Computed values

According to r2SCAN, for the best-conducting or the mean polarisation, MgHf2S4 [Fd-3m] has a first plasmon energy E_p (best-conducting or mean polarisation) of 1.81 eV.
At the r²SCAN level, NbO2 [P2_1/c] shows a rigidity modulus of 87 GPa and a Young's modulus of 232 GPa. In the lab, NbO2 (tetragonal, I41/a) shows a shear modulus of 97.19 GPa (296 K, Hill average from single-crystal constants, ultrasonic pulse).